compound, space group, system, theory, remark, result, measured
trigonal InAlSb2, P3m1, "(11-20) surface, 8.9 Å thick film", DFT (r2SCAN), -, ⟨d_NN⟩ 2.702 Å; slab thickness between the outermost nuclei 7.532 Å; shortest nearest-neighbor distance 2.641 Å, -
orthorhombic InGaS2, Pmn2_1, "(1 0 0) surface, 3.8 Å thick film", WC, -, CBM depth below vacuum 4.47 eV, -
rhombohedral Al2O3, R-3, -, HSE06@PBE, -, calculated E_gap 7.47 eV, "Al2O3 (sapphire, R-3c): band gap 9.0 eV"
rhombohedral Ca2SeTe, R-3m, "(11-20) surface, 8.7 Å thick film", hybrid DFT (HSE06), -, CBM depth below vacuum 2.32 eV, -
CoAl3, R-3m, "(11-20) surface, 8.4 Å film", DFT (PBEsol), -, ⟨d_NN⟩ 2.464 Å; slab thickness between the outermost nuclei 7.005 Å; shortest nearest-neighbor distance 2.302 Å, -
hexagonal CoCu, P-6m2, -, DFT (PBEsol), without LO-TO splitting, highest optical phonon frequency at Γ 286 cm^-1, -
orthorhombic HfPtSi, Pnma, "(1 1 0) surface, 5.0 Å thick film", DFT (PBE), doubtful: it includes the strain energy of another functional's geometry, surface energy σ 2.09 J m⁻², -
trigonal BeCd3S2Se2, P3m1, "neutral Cd vacancy (VCd) (next to 4 Se), 32-atom host supercell", PBEsol+D3(BJ), "doubtful: the moment doesn't fit the electron count, so bands are partly filled on this k-mesh", net spin magnetisation per cell 1.143 Bohr magnetons; largest atomic spin magnetic moment 0.224 Bohr magnetons, -